{"formula": "clean Si(100) (p(2×2), buckled dimers)", "case": "one impact of a neutral 50 eV Ar atom, incident at 0° to the surface normal, trajectory 1.31 Å and 0.90 Å from two Si atoms at 0.7 Å and 1.4 Å below the top respectively, 0 K slab, depth zero at the host's highest atom and increasing inward", "xc": "r2SCAN molecular dynamics", "remark": "one trajectory, not a mean", "ΔPE at 24.4 fs [eV]": 19.75, "ΔPE at 33.5 fs [eV]": 9.47, "ΔPE at 91.1 fs [eV]": 30.91, "ΔPE at 193.7 fs [eV]": 29.76, "ΔPE at 244.7 fs [eV]": 28.48, "ΔPE at 307.7 fs [eV]": 26.43}
{"formula": "quartz (SiO2)", "sg": "P3221", "case": "aluminum incorporated on the silicon sublattice paired with tin incorporated on the silicon sublattice, charge 0, spin 1/2, about C1 symmetry, nucleus: Si with 4 O at 1.59 to 1.62 Å, 3.34 Å from the atom with the most spin", "xc": "HSE06", "remark": "HSE06, which gave the structure, may spread the hole too far", "spin density integrated over the atom's Voronoi cell [electrons]": -0.001}
{"formula": "reaction SiH2Cl2* → SiHCl2* + H* on Si-terminated MnP-type RhSi(011) (axes b < a < c) precovered with 4.4 PF3 per nm²", "case": "in-plane cell area 1.58 nm²", "xc": "rev-vdW-DF2", "remark": "this method missed its lab check on clean surfaces' barriers", "forward barrier Ea,fwd, referenced to the adsorbed reactant [eV]": 0.45, "reverse Ea relative to isolated adsorbed products [eV]": 0.58, "saddle-point energy with respect to the gaseous reactant [eV]": 0.14}
{"formula": "amorphous In-Ga-Zn-O (In:Ga:Zn = 2:1:2)", "case": "O atom (bonded to 3 In and 1 Zn; 3.46 Å from the defect) at interstitial H (charge -1; as a hydroxyl; nearest metals Zn at 2.4 Å, Zn at 2.5 Å, In at 2.7 Å, In at 2.9 Å and In at 3.0 Å)", "xc": "HSE06 on r2SCAN geometries", "remark": "such values missed their lab check; a learned potential made the glass; it may ionize in a larger cell; metals trap two of the electrons, and in HSE06 such forms are almost never as stable as charge +1; includes a lasting rearrangement of the glass; the sign means little, as η is near 1", "electric quadrupole coupling constant C_Q of the O-17 nucleus [MHz]": -2.96}
{"formula": "one N atom replacing one O atom in amorphous Ga-Zn oxide (Ga:Zn atomic ratio 2:1)", "case": "at an O site with original bond lengths of 1.82 and 1.95 Å (Ga–O) and 1.98 Å (Zn–O)", "xc": "HISS", "remark": "a learned potential made the glass; not checked against measurements, and a related check on crystals missed; one site in one model", "E_CBM - E(−/+) [eV]": 1.36, "E(−/+) - E_VBM [eV]": 2.76}
{"formula": "sapphire (Al2O3)", "case": "arsenic incorporated on the aluminum sublattice, spin magnetic moments of 0 and 1 μB in charge states +2 and +1, respectively", "xc": "DD-r2SCAN", "remark": "one charge is never the lowest (negative U)", "E(+/2+) - E_VBM [eV]": 5.24, "E_CBM - E(+/2+) [eV]": 4.91}
{"formula": "zinc-blende InP", "case": "gallium incorporated on the phosphorus sublattice, charge -1, spin 1/2, about C1 symmetry, nucleus: In with 1 Ga at 2.53 Å and 3 P at 2.57 to 2.61 Å, 2.53 Å from the atom with the most spin", "xc": "r2SCAN on HSE06 geometries", "spin density integrated over the atom's Voronoi cell [electrons]": 0.025}
{"formula": "zinc-blende GaP", "sg": "F-43m", "case": "rhodium incorporated on the gallium sublattice, charge +2, atom: P with 1 Rh at 2.27 Å and 3 Ga at 2.42 to 2.43 Å, 2.3 Å from the defect", "xc": "r2SCAN ΔSCF", "remark": "such values missed their lab check, which had only other elements; one k-point can split like atoms by about 0.3 eV", "P 2p BE shift due to initial-state effects, relative to the perfect lattice [eV]": 1.24}
{"formula": "P substituting for Mo at the coincidence interface of tetragonal MoSi2(110) with two sheets of graphene", "case": "one solute atom per 0.71 nm², matched at 4:13 surface cells, rotated by 13.9°, graphene strained by 2.1% and 1.8%", "xc": "RPBE+D4", "remark": "not checked against measurements; an idealized interface, with no sites tried inside the graphene", "energy of the solute at its most stable segregation site minus that on a substitutional site in bulk MoSi2 [eV]": -3.89}
{"formula": "amorphous In-Ga-Zn oxide (In:Ga:Zn = 1:4:1)", "case": "Ga atom (neighbours O at 1.84, 1.86 and 1.95 Å; H at 1.56 Å; nearest metal Zn at 2.81 Å; 1.56 Å from the defect) at an O vacancy holding two H (charge 0; as two H on metals; the missing O was bonded to 1 In, 1 Ga and 1 Zn; nearest metals Ga at 1.7 Å, Zn at 2.1 Å, In at 2.3 Å, Ga at 3.3 Å and Ga at 3.7 Å)", "xc": "r2SCAN", "remark": "not checked against measurements; a learned potential made the glass; with the core hole its sign may differ", "Ga 1s XPS binding energy shift (initial-state approximation) referenced to the mean of all Ga sites in the defect-free film [eV]": 0.30, "initial-state contribution to the Ga 1s binding energy shift, referenced to the same atom with no defect present [eV]": 0.24}
{"formula": "Ru", "sg": "P63/mmc", "case": "cleavage through a sheet of Se on Ru sites in the (0001) plane, 3.95 Se per nm² or 1 per 4 primitive cells of the plane, neutral cell, cut between atomic planes 2.13 Å apart", "xc": "r2SCAN", "unrelaxed separation energy at an opening displacement of 2.2 Å [J m-2]": 3.920, "unrelaxed cleavage energy at full separation [J m-2]": 4.320}
{"formula": "hydroxylated wurtzite ZnO(0001) with 5.6×10¹⁴ cm⁻² bridging OH groups", "case": "reaction O-H* + Sn(iPr)(NMe2)3 → O-Sn(iPr)(NMe2)2* + HNMe2 (first ligand exchange), A = 1.08 nm² per surface cell", "xc": "RPBE//r2SCAN+rVV10", "remark": "r2SCAN+rVV10 missed its lab check on barriers; the path ends above the lowest product, and the step's own rise may be far lower; the polar slab has an unscreened field", "energetic span δE, max(Ej − Ei) with state j after state i, desorption included [eV]": 0.65}
{"formula": "distorted form of the adsorbate-free c-TaN(100) surface", "case": "C atom (bonded to 3 H and In) of intact adsorbed InMe3, areal coverage of 0.65 per square nanometer", "xc": "RPBE ΔSCF on r2SCAN+rVV10 geometries", "remark": "not checked against measurements; the thin slab distorts; the surface is metastable, as it has a lower form; the slab is probably too thin, so it may be 0.4 eV off; at best metastable, as a reacted form is lower", "C 1s CLS (ref.: C bonded to 3 H and In in InMe3 gas, WF of adsorbate-free surface added) [eV]": -1.75}
{"formula": "cubic CdTe", "case": "bismuth incorporated on the cadmium sublattice, q = +1", "xc": "r2SCAN", "remark": "such values missed their lab check, which had only other elements", "initial-state Te 3d core-level shift (CLS) in binding energy vs. pristine bulk, mean over 4 atoms 3.0 Å from the defect centre [eV]": 0.51, "initial-state Cd 3d core-level shift (CLS) in binding energy vs. pristine bulk, mean over 11 atoms 4.7 Å from the defect centre [eV]": 0.29}
{"formula": "the reaction Ir(C2H4)2(Cp)* + O* → Ir(C2H4)2* + cyclo[CH(O)CHCHCHCH]* on Ir(100)", "xc": "harmonic transition-state theory on optB88-vdW//rev-vdW-DF2", "remark": "the same calculation in rev-vdW-DF2 missed its lab check on barriers; the path may rise further; a lower minimum lies just before the saddle; only an estimate, as no saddle converged", "log10(kf/s⁻¹) at 200 °C, per site at unit coverages": 8.7, "log10(kf/s⁻¹) at 300 °C, per site at unit coverages": 9.2, "log10(kf/s⁻¹) at 400 °C, per site at unit coverages": 9.6}
{"formula": "gas-phase dissociation Nb(O)Et3⁻ → NbEt3⁻ (rearranged) + O", "xc": "ωB97M-V//ωB97X-D3(BJ)", "remark": "not checked against measurements", "E_diss at 0 K [eV]": 8.00}
{"formula": "the aqueous cleavage of the Sn-O bond of Sn(OH)3-OSn(OH)3 (a cluster model of SnO2) by H3PO4", "case": "no further explicit waters, etchant at 1 mol/L, a path on which the metal first binds the new group", "xc": "r2SCAN-D4/SMD//B3LYP-D4", "remark": "this method missed its lab check; in ωB97M-V/SMD it lies below a neighboring minimum, so is no barrier from that side; includes the metal's uptake of water; the metal may hold too few waters; forms with a further bridge, which can be much lower, were left out", "free energy of the Sn–O bond-breaking transition state TS4 relative to the isolated reactants at 25 °C [kJ mol⁻¹]": -16.8}
{"formula": "rutile SnO2", "sg": "P42/mnm", "case": "aluminum incorporated on the tin sublattice paired with tantalum incorporated on the tin sublattice, charge +1, spin 1/2, about Cs symmetry, nucleus: Sn with 6 O at 2.07 to 2.08 Å, 4.6 Å from the atom with the most spin", "xc": "DD-PBE0 on HSE06 geometries", "remark": "the isotropic part lacks core polarization", "a_iso(¹¹⁹Sn) [MHz]": 16.4, "anisotropic ¹¹⁹Sn hyperfine coupling constant b (A∥ = a + 2b) [MHz]": 0.40}
{"formula": "a single W adatom on Al(111) with Ti in a quarter of its top layer", "xc": "transition-state theory on PBEsol with r2SCAN+rVV10's prefactor", "remark": "not checked against measurements; a lower route may have been missed; the added element's arrangement is assumed", "adatom hop rate per path along the easy diffusion direction at 25 °C [s⁻¹]": 1.2e-05, "adatom hop rate per path along the easy diffusion direction at 100 °C [s⁻¹]": 0.039, "adatom hop rate per path along the easy diffusion direction at 250 °C [s⁻¹]": 420, "adatom hop rate per path along the easy diffusion direction at 400 °C [s⁻¹]": 71000}
{"formula": "amorphous Ga-Zn oxide (Ga:Zn = 1:2)", "case": "O atom (neighbours Zn at 1.89 Å (which has 4 O), Zn at 1.92 Å (4 O), Zn at 2.00 Å (4 O), Zn at 2.13 Å (3 O); 3.31 Å from the defect) at an O vacancy (charge 0; the missing O was bonded to 1 Ga and 2 Zn; nearest metals Zn at 1.6 Å, Zn at 1.6 Å, Ga at 1.6 Å, Zn at 3.3 Å and Zn at 3.4 Å)", "xc": "r2SCAN", "remark": "not checked against measurements; a learned potential made the glass; with the core hole its sign may differ", "O 1s XPS binding energy shift (initial-state approximation) referenced to the mean of all O sites in the defect-free film [eV]": 0.05, "initial-state contribution to the O 1s binding energy shift, referenced to the same atom with no defect present [eV]": 0.73}
{"formula": "HfSiO4", "sg": "I41/amd", "case": "silicon vacancy, charge +2, spin 2, about Cs symmetry, nucleus: O with 1 O at 1.32 Å and 1 Hf at 2.27 Å, 6.44 Å from the atom with the most spin", "xc": "r2SCAN on HSE06 geometries", "remark": "a lower, rearranged state exists; the state is in doubt; the sign means little, as η is near 1", "¹⁷O CQ [MHz]": 14.3}
{"formula": "otherwise clean In0.5Ga0.5As(110)", "case": "reaction H* + H* → H2(g) (recombinative desorption) at two bonded surface atoms (Ga-H and As-H), 1.46 nm² cell", "xc": "rev-vdW-DF2//r2SCAN+rVV10", "remark": "not checked against measurements; one random arrangement of the alloy", "reaction energy to the separated products [eV]": -0.08, "ΔEr to the adsorbed product state, prior to desorption [eV]": -0.14, "energy needed to release the adsorbed product into the gas phase [eV]": 0.06}
{"formula": "monoclinic HfO2", "case": "palladium incorporated on the hafnium sublattice, charge +2, spin 1, about C1 symmetry, nucleus: Hf with 7 O at 2.02 to 2.29 Å, 2.29 Å from the atom with the most spin", "xc": "DD-PBE0 on HSE06 geometries", "remark": "hardly checked against measurements for such a metal; the isotropic part lacks core polarization", "isotropic component of the ¹⁷⁷Hf hyperfine tensor [MHz]": -13.8, "¹⁷⁷Hf anisotropic hyperfine parameter b (A∥ = a + 2b) [MHz]": -0.45}
{"formula": "GaN capped with Si3N4 on its polar surfaces", "case": "N atom (bonded to 3 Si at 1.70 to 1.85 Å; 1.9 Å from the defect's centre; 3.6 Å into the amorphous Si3N4 from the interface at the N face (000-1) of GaN) at a Si dangling bond (backed by three N) (charge -1; 5.2 Å into the amorphous Si3N4 from the interface at the N face (000-1) of GaN) in a stack", "xc": "r2SCAN ΔSCF on HSE06 geometries", "remark": "atoms' shifts narrowly missed their lab check; one small model of the interface", "ΔBE (N 1s, same atom, with defect minus without) [eV]": -1.35}